Computed values

Q: What does HSE12 give for the (001) surface plane of titanium molybdenum germanide Ti2MoGe6 [C222] (20.1 Å film) (remark: doubtful: it includes the strain energy of another functional's geometry)?
A: The surface energy γ is 1.82 J m⁻².

Q: What does r2SCAN meta-GGA give for a neutral vanadium-site vacancy (site 1 of 4) in intermetallic ZrTa3V8 [P3m1] (36-atom cell)?
A: The density of states within about 0.4 eV of the Fermi energy is 1.193 states/eV per atom.

Q: What does r2SCAN meta-GGA give for neutral interstitial O in intermetallic Ba4Au3Al [Pmm2] (32-atom cell, from the pure elements)?
A: The defect formation energy is -5.13 eV.

Task: estimate the r²SCAN+D3(BJ) result for Bi5SbTe2S7 [Cm].
Answer: V/N 27.9 Å3/atom